First-principles data

cleavage of the Pd(PF$_{3}$)$_{2}$–PF$_{3}$ bond in gas-phase Pd(PF$_{3}$)$_{3}$
functional: PBE0-D3(BJ)//ωB97X-D3(BJ)
remark: not checked against measurements
bond dissociation energy D_0: 1.06 eV

gas-phase dissociation SnEt2 → SnEt + C2H5
functional: r2SCAN-D4//ωB97X-D3(BJ)
remark: not checked against measurements
bond dissociation energy D_0: 1.93 eV

the gas-phase dissociation GaHMe → GaMe + H
functional: B2GP-PLYP-D3(BJ)//ωB97X-D3(BJ)
remark: not checked against measurements
bond dissociation energy D_0: 1.54 eV

dissociation of ZrI$_{4}$ into ZrI$_{3}$ and I in the gas phase
functional: B2GP-PLYP-D3(BJ)//ωB97X-D3(BJ)
remark: not checked against measurements
bond dissociation energy D_0: 3.64 eV

dissociation of GeBr$_{2}$I$_{2}$ into GeBrI$_{2}$ and Br in the gas phase
functional: ωB97M-V//ωB97X-D3(BJ)
remark: not checked against measurements
bond dissociation energy D_0: 2.88 eV

gas-phase dissociation MoMe(CO)2 → MoMe(CO) + CO
functional: PBE0-D3(BJ)//ωB97X-D3(BJ)
remark: not checked against measurements
bond dissociation energy D_0: 1.86 eV

gas-phase dissociation Zr(OEt)2 → Zr(OEt) + OEt
functional: r2SCAN-D4//ωB97X-D3(BJ)
remark: not checked against measurements; a ground state's spin is unsure; a structure keeps a stray imaginary mode
bond dissociation energy D_0: 4.85 eV

the gas-phase dissociation ZrI → Zr + I
functional: PBE0-D3(BJ)//ωB97X-D3(BJ)
remark: not checked against measurements; includes a large, rough spin-orbit shift; a ground state's spin is unsure; an atom's spin-orbit lowering may be too small
bond dissociation energy D_0: 3.63 eV